Computed values

At the PBEsol+D3 level, MgZnCl4 (space group C2/m, no. 12) (-1.6% biaxial strain in the (100) plane) shows a total energy per atom referenced to zero strain of 3.318 meV atom⁻¹ and an average in-plane stress (tensile positive) of -1.697 GPa. At the r2SCAN meta-GGA level, Ca2TiRuO6 (space group P4/mmm, no. 123) (on the lattice of Sr2TiRuO6) shows a net magnetization of 0.20 μB/atom. According to DFT (PBEsol), TiSO5 (space group Pnma, no. 62) (+1.6% biaxial strain in the (001) plane, other dimensions held) (remark: doubtful) has a hole effective mass (harmonic mean over directions) of 1.712 m_e. At the DFT (PBEsol) level, zincblende silicon carbide shows a calculated Eg (direct) of 4.459 eV. In the lab, it shows a smallest direct gap of 6.0 eV (3C, 298 K).